Density: theory against experiment

fluorite-type PtIn2. Calculations give 10.9 g/cm³ with PBEsol, 10.74 g/cm³ with r2SCAN and 10.38 g/cm³ with PBE. Experiment gives 10.94 g/cm³ (damiaoite).

CaMg2Cl6·12H2O (R-3). Calculations give 1.74 g/cm³ with r²SCAN+rVV10. In the lab it is 1.667 g/cm³ (tachyhydrite, specific gravity) and 1.66 g/cm³ (tachyhydrite).

GeAs (C2/m). Calculations give 5.62 g/cm³ with HSE06+D3, 4.94 g/cm³ with r²SCAN+D4 and 4.75 g/cm³ with r2SCAN. Measurements give 5.37 g/cm³ (SiAs type, directly measured density).

spinel MgGa2O4 (Fd-3m). Calculations give 5.169 g/cm³ with PBEsol, 5.002 g/cm³ with PBE and 5.22 g/cm³ with r2SCAN. Measurements give 5.298 g/cm³ (spinel, X-ray density).

ilmenite CdTiO3 (R-3). Calculations give 5.87 g/cm³ with HSE06, 5.643 g/cm³ with PBE and 5.85 g/cm³ with r2SCAN. Experiment gives 5.8 g/cm³ (ilmenite).

K2HfF6 (C2/c). Calculations give 4.808 g/cm³ with PBEsol, 4.8 g/cm³ with r2SCAN and 4.92 g/cm³ with r²SCAN+rVV10. Measurements give 4.76 g/cm³.

KAgF4 (I4/mcm). Calculations give 3.75 g/cm³ with r2SCAN, 3.721 g/cm³ with PBEsol and 3.55 g/cm³ with HSE06. Experiment gives 3.81 g/cm³ (KBrF4 type, powder, X-ray density).

beta-MoSi2. Calculations give 6.33 g/cm³ with r2SCAN, 6.359 g/cm³ with PBEsol and 6.395 g/cm³ with HSE06. In the lab it is 6.32 g/cm³ (β, CrSi2 type).